Crystal, Case, Method, Remark, Result
"freestanding Hf0.5Zr0.5O2 membrane with (110) faces and 8 cation layers, derived from the monoclinic P21/c polymorph", "Hf and Zr occupying alternate planes, relaxed in-plane cell vectors, as-cleaved areas used, adsorbate-free", r2SCAN+rVV10, not checked against measurements, mean bond length of O bound to 2 cations (at the surface) 1.99 Å; mean Bader charge of O bound to 2 cations (at the surface) -1.25 e; mean bond length of O bound to 3 cations (at the surface) 2.11 Å; mean Bader charge of O bound to 3 cations (at the surface) -1.31 e
isolated slab with 8 metal-atom layers built from bulk ferroelectric Pca21 ZrO2 in the (001) orientation, "polar direction c, 27 Å² surface cell with 1 H⁺ attached to the negative face and 1 OH⁻ to the positive face", r2SCAN+rVV10, not checked against measurements, mean bond length of O bound to 2 cations (at the polarization's negative face) 2.01 Å; mean Bader charge of O bound to 2 cations (at the polarization's negative face) -1.24 e; mean bond length of O bound to 3 cations (at the polarization's negative face) 2.18 Å; mean Bader charge of O bound to 3 cations (at the polarization's negative face) -1.35 e; mean bond length of OH bound to 2 cations (at the polarization's negative face) 2.19 Å; mean Bader charge of OH bound to 2 cations (at the polarization's negative face) -0.68 e
isolated slab with 8 metal-atom layers built from bulk ferroelectric Pca21 HfO2 in the (101) orientation, "polar direction c, 36 Å² surface cell with 2 H⁺ attached to the negative face and 2 OH⁻ to the positive face", r2SCAN+rVV10, not checked against measurements, mean bond length of O bound to 2 cations (at the polarization's positive face) 2.09 Å; mean Bader charge of O bound to 2 cations (at the polarization's positive face) -1.34 e; mean bond length of O bound to 3 cations (at the polarization's positive face) 2.12 Å; mean Bader charge of O bound to 3 cations (at the polarization's positive face) -1.31 e; mean bond length of OH bound to 2 cations (at the polarization's positive face) 2.21 Å; mean Bader charge of OH bound to 2 cations (at the polarization's positive face) -0.71 e